grain-boundary diffusion of Re along the (11-21)[1-100] symmetric tilt boundary of hcp Ru by RPBE (remark: the same calculation in r2SCAN missed its lab check) → energy of the substitutional Re above the most stable state of Re there 0.00 eV, energy of the pair of substitutional Re and a vacancy on Ru sites above the most stable state of Re there 1.77 eV